rutile TiO$_2$ in P4$_2$/mnm, Tc substituting for Ti, charge 0, spin 3/2, about D2h symmetry, nucleus: Ti with 6 O at 1.93 to 2.00 Å, 3.57 Å from the atom with the most spin, mean of 4 alike; HSE06 (remark: hardly checked against measurements for such a metal); principal ⁴⁷Ti hyperfine value (smallest in size) -0.05 MHz; principal ⁴⁷Ti hyperfine value (middle in size) -0.17 MHz; principal ⁴⁷Ti hyperfine value (largest in size) -0.62 MHz; core-polarization part of the isotropic ⁴⁷Ti hyperfine coupling 0.25 MHz